Q: What does HSE give for BaPdO3 [P63/mmc] (remark: doubtful)?
A: The directionally averaged hole effective mass (harmonic mean) is 2.084 m0.

Task: estimate the GGA-PBEsol result for K3SiH7 [P4/mbm].
Answer: directionally averaged hole effective mass (harmonic mean) 1.857 m0

Task: estimate the vdW-DF-C09 result for C$_{24}$H$_{12}$Cl$_{6}$ [P$\bar{1}$] (remark: doubtful).
Answer: directionally averaged hole effective mass (harmonic mean) 3.783 m0

Q: What does LDA give for Zn$_{4}$Hg$_{3}$CdS$_{8}$ [P3m1] (remark: doubtful: the gap is so narrow that the bands may be inverted)?
A: The directionally averaged hole effective mass (harmonic mean) is 0.174 m0.

Q: What does rMS-RPBEl give for Y$_{2}$SO$_{6}$ [I$\bar{4}$2m]?
A: The directionally averaged hole effective mass (harmonic mean) is 2.711 m0.

Task: estimate the GGA-PBEsol result for AlInSc$_{3}$N$_{5}$ [R3m] ((10$\bar{1}$0) biaxial strain, ε = -0.75%).
Answer: directionally averaged hole effective mass (harmonic mean) 0.618 m0, total energy per atom referenced to zero strain 1.856 meV/atom and mean biaxial stress (tension positive) -3.461 GPa

Q: What does GGA-PBEsol give for ScAgS$_{2}$ [P3m1]?
A: The directionally averaged hole effective mass (harmonic mean) is 0.435 m0, the Hill shear modulus is 21.67 GPa, the polycrystalline Young's modulus (Hill) is 59.61 GPa, the C$_{11}$ is 115.0 GPa and the C$_{12}$ is 53.81 GPa.

Q: What does r²SCAN give for LiNbO3-type SnZnO$_{3}$ (uniaxial strain ∥ [1$\bar{1}$00]: +3.6%)?
A: The directionally averaged hole effective mass (harmonic mean) is 2.819 m0, the total energy per atom referenced to zero strain is 10.26 meV/atom and the axial stress under uniaxial loading (tensile positive) is 8.179 GPa.

Q: What does GGA-PBEsol give for Nb$_{4}$SrBaO$_{12}$ [P2/m] ((100) biaxial strain, ε = +2.4%) (remark: doubtful)?
A: The directionally averaged hole effective mass (harmonic mean) is 1.720 m0.

Task: estimate the optB86b-vdW result for ScCs$_{2}$I$_{5}$ [P4/mmm] (uniaxial strain ∥ [001]: -1.5%) (remark: doubtful).
Answer: directionally averaged hole effective mass (harmonic mean) 0.961 m0

Task: estimate the r²SCAN result for thiourea (CH$_{4}$N$_{2}$S) [Pnma].
Answer: directionally averaged hole effective mass (harmonic mean) 1.399 m0

Task: estimate the r2SCAN+D3(BJ) result for In3Ga5Se5S3 [P3m1] (at 0.5 GPa).
Answer: directionally averaged hole effective mass (harmonic mean) 0.355 m0

Q: What does rVV10 give for V$_{2}$LiNaS$_{4}$ [P$\bar{3}$m1]?
A: The directionally averaged hole effective mass (harmonic mean) is 1.106 m0, the Hill shear modulus is 53.11 GPa, the polycrystalline Young's modulus (Hill) is 129.8 GPa, the C$_{11}$ is 165.8 GPa and the C$_{12}$ is 46.90 GPa.

Q: What does mBEEF give for polar orthorhombic ZrO$_{2}$ ([010]–[100] shear strain: +1.5%)?
A: The directionally averaged hole effective mass (harmonic mean) is 2.024 m0.

Q: What does GGA-PBEsol give for ZnMg$_{3}$Se$_{2}$Te$_{2}$ [R3m]?
A: The directionally averaged hole effective mass (harmonic mean) is 0.349 m0, the Hill shear modulus is 16.12 GPa, the polycrystalline Young's modulus (Hill) is 43.20 GPa, the C$_{11}$ is 71.69 GPa and the C$_{12}$ is 34.00 GPa.

Task: estimate the GGA-PBEsol result for CdKCO$_{3}$F [P$\bar{6}$m2] (remark: doubtful).
Answer: directionally averaged hole effective mass (harmonic mean) 6.757 m0

Q: What does LDA give for C$_{8}$H$_{6}$N$_{2}$S$_{6}$ [P2$_{1}$/c] (pressure: 0.5 GPa)?
A: The directionally averaged hole effective mass (harmonic mean) is 1.028 m0.

Q: What does r²SCAN give for SnSi4Ge5 [Imm2]?
A: The directionally averaged hole effective mass (harmonic mean) is 0.129 m0.

Task: estimate the MS2 result for h-BN (-4.5% biaxial strain in (0001), no Poisson relaxation) (remark: doubtful).
Answer: directionally averaged hole effective mass (harmonic mean) 0.969 m0

Task: estimate the r²SCAN result for InBiF$_{6}$ [P$\bar{3}$].
Answer: directionally averaged hole effective mass (harmonic mean) 2.778 m0 and energy difference ΔE with respect to the R$\bar{3}$ ordered configuration 4.303 meV/atom

Q: What does TPSS give for Al$_{2}$Ga$_{3}$P$_{4}$As [R3m] (+1.5% biaxial strain in (0001), no Poisson relaxation)?
A: The directionally averaged hole effective mass (harmonic mean) is 0.233 m0, the total energy per atom referenced to zero strain is 5.589 meV/atom and the mean biaxial stress (tension positive) is 2.775 GPa.

Q: What does HSE give for CuK$_{2}$C$_{2}$O$_{6}$ [Fdd2] (pressure: 9 GPa) (remark: doubtful: the result may have an error that comes from the set-up or the analysis)?
A: The directionally averaged hole effective mass (harmonic mean) is 3.802 m0.

Task: estimate the r²SCAN result for LiCe2OsO6 [P21/c].
Answer: directionally averaged hole effective mass (harmonic mean) 1.994 m0 and highest spin magnetic moment among all atomic sites 0.974 μ_B

Q: What does LDA give for ordered Al$_{0.5}$Ga$_{0.5}$Se [Cm]?
A: The directionally averaged hole effective mass (harmonic mean) is 0.371 m0.